r2SCAN shifted to the HSE06 gap predicts that K1 O12 Th2 V3 (space group C2/c, monoclinic) has a 589 nm refractive index for polarization 35° off the c-axis of 1.99, a real part of the refractive index for E ∥ b at 589 nm of 2.09 and a refractive index at 589 nm for light polarized at 46° to a of 2.12.
r2SCAN predicts that Au1 Sn2 Zr6 (space group P-62m, hexagonal) has a minimum zirconium–gold bond distance d_min of 2.76 Å and a minimum zirconium–tin bond distance d_min of 2.99 Å.
r2SCAN gives Ba1 La2 Sr1 (space group P4mm, tetragonal) a shortest La–La distance of 3.69 Å, a shortest Ba–Ba distance of 3.97 Å and a shortest Sr–Sr distance of 3.97 Å.
r2SCAN predicts that Ge1 Mn2 Rh2 Si1 Ti2 (space group P-4m2, tetragonal) has a shear modulus of 125 GPa, a modulus of elasticity in tension of 317 GPa, a negative ratio of transverse to axial strain of 0.27, a density ρ of 8.29 g/cm³, a bulk modulus of 231 GPa and a universal anisotropy index A^U of 0.00.
r2SCAN predicts that F9 Sb1 Sn3 (space group Pbcm, orthorhombic) has a mean Bader basin volume V_Bader of Sn of 23.5 Å3, a mean Bader basin volume V_Bader of Sb of 18.6 Å3 and a mean Bader basin volume V_Bader of F of 15.3 Å3.
r2SCAN gives In1 Mg8 (space group I4/mmm, tetragonal) an orbital-resolved DOS at EF for In 5s (eV⁻¹ per In atom) of 0.043 and an orbital-resolved DOS at EF for In 5p (eV⁻¹ per In atom) of 0.45.
r2SCAN+U gives Ca1 Fe1 La1 O6 Ta1 (space group Pc, monoclinic) a Pugh's ratio B/G of 2.60, a longitudinal sound velocity of 5.93 km s⁻¹, a shear-wave speed cs of 2.99 km s⁻¹, a vm of 3.35 km s⁻¹, a Debye temperature of 429 K and a glass limit of κ_lat of 1.2 W/m-K.
r2SCAN+rVV10 gives Au2 Cs2 Se4 Th1 (space group C2/m, monoclinic) a calculated minimum direct band gap of 1.23 eV and a calculated SOC-corrected band gap of 1.20 eV.
r2SCAN predicts that Mn5Rh6Ga (space group Immm) has a n(Mn 3d) per atom summed over filled states of 5.5, a DOS-weighted average of E − EF over occupied Mn 3d states of -2.68 eV, a n(Rh 4d) per atom summed over filled states of 8.5, a DOS-weighted average of E − EF over occupied Rh 4d states of -2.56 eV, a n(Ga 4s) per atom summed over filled states of 1.2 and a DOS-weighted average of E − EF over occupied Ga 4s states of -7.21 eV.
r2SCAN+rVV10 predicts that C11H16O3 (space group C2221, orthorhombic) has a mean Bader basin volume V_Bader of C of 7.2 Å3, a mean Bader basin volume V_Bader of H of 6.3 Å3 and a mean Bader basin volume V_Bader of O of 15.2 Å3.
r2SCAN predicts that Co2 Er1 Ge2 (space group I4/mmm, tetragonal) has a Ge quadrupolar coupling magnitude of 35.3 MHz and a highest-frequency Ge NQR line of 5.87 MHz.
r2SCAN+rVV10 gives Cl8 H2 K1 Pt1 (space group P-1, triclinic) a minimum hydrogen–chlorine bond distance d_min of 1.31 Å, a minimum platinum–chlorine bond distance d_min of 2.30 Å and a minimum potassium–chlorine bond distance d_min of 3.13 Å.
r2SCAN gives Ag1 Hf1 In2 (space group P4/mmm, tetragonal) a reflectance at 450 nm of 54 %, a reflectance at 550 nm of 57 %, a reflectance at 633 nm of 54 % and a reflectance at 650 nm of 53 %.
r2SCAN gives B2 C1 Fe2 La2 (space group C2/m, monoclinic) an EFG tensor eigenvalue Vzz for B of 1.02 ×10²¹ V/m², an asymmetry parameter of the electric field gradient at B of 0.81, a B quadrupolar coupling magnitude of 1.00 MHz, a highest-frequency B NQR line of 0.555 MHz, an EFG tensor eigenvalue Vzz for C of -2.05 ×10²¹ V/m² and an asymmetry parameter of the electric field gradient at C of 0.15.
r2SCAN gives Pt5 Y3 (space group Cmmm, orthorhombic) an orbital-resolved DOS at EF for Y 4d (eV⁻¹ per Y atom) of 0.30 and an orbital-resolved DOS at EF for Pt 5d (eV⁻¹ per Pt atom) of 0.16.
r2SCAN+rVV10 gives As1 Cs1 Hg1 Se3 (space group P21/c, monoclinic) a C46 of -0.2 GPa.